Computed values

DFT (PBE) predicts that monoclinic lithium titanium oxide Li₂TiO₃ (C2/c) (-0.8% biaxial strain in the (001) plane) (remark: doubtful) has a harmonic mean of the directional hole effective masses of 1.152 m0. DFT (PBEsol) gives orthorhombic HInO₂ (Pmn2₁) (remark: doubtful) a harmonic mean of the directional hole effective masses of 1.788 m0. DFT (PBEsol) predicts that monoclinic ordered Mg₀.₅Zn₀.₅SiN₂ (Pc) (+1.2% uniaxial strain along [010]) has a harmonic mean of the directional hole effective masses of 1.128 m0, an energy difference ΔE with respect to the unstrained lattice of 1.160 meV per atom and a uniaxial stress (tension positive) of 3.305 GPa. GFN1-xTB (tight binding) gives tetragonal ordered Ge₀.₅Si₂.₅N₄ (I4̄) (+1.6% biaxial strain in the (001) plane, other dimensions held) (remark: doubtful) a harmonic mean of the directional hole effective masses of 2.502 m0. DFT (PBE) gives orthorhombic barium zirconium titanium oxide Ba₃ZrTi₂O₉ (Cmmm) (+1.6% uniaxial strain along [100], other dimensions held) a harmonic mean of the directional hole effective masses of 1.351 m0, an energy difference ΔE with respect to the unstrained lattice of 2.884 meV per atom and a uniaxial stress (tension positive) of 4.451 GPa. DFT (PBEsol) predicts that rhombohedral CsLaAsCl (R3m) (remark: doubtful) has a harmonic mean of the directional hole effective masses of 1.985 m0. PBEsol+D3 gives trigonal S (P3₂21) a harmonic mean of the directional hole effective masses of 1.378 m0. rev-vdW-DF2 gives orthorhombic ordered Zr₀.₂₅Ti₀.₇₅O₂ (C222) (+1.5% uniaxial strain along [010], other dimensions held) (remark: doubtful) a harmonic mean of the directional hole effective masses of 2.835 m0. DFT (PBEsol) gives monoclinic ordered Ga₁.₅Al₀.₅O₃ (Cm) (-1.5% uniaxial strain along [001]) (remark: doubtful) a harmonic mean of the directional hole effective masses of 0.897 m0. DFT-LDA predicts that monoclinic ordered Rb₀.₅K₀.₅H₂N (Pm) (-0.75% uniaxial strain along [100]) has a harmonic mean of the directional hole effective masses of 1.403 m0, an energy difference ΔE with respect to the unstrained lattice of 0.104 meV per atom and a uniaxial stress (tension positive) of -0.224 GPa. DFT (PBE) predicts that tetragonal ordered Mg₀.₅Zn₀.₅O (P4̄m2) (+2.4% biaxial strain in the (001) plane) has a harmonic mean of the directional hole effective masses of 0.810 m0, an energy difference ΔE with respect to the unstrained lattice of 4.066 meV per atom and a direction-averaged in-plane stress σ_ip (positive for tension) of 2.144 GPa. DFT (PBEsol) predicts that rhombohedral ordered ScIn₀.₅Al₀.₅O₃ (R3) (remark: doubtful) has a harmonic mean of the directional hole effective masses of 1.767 m0.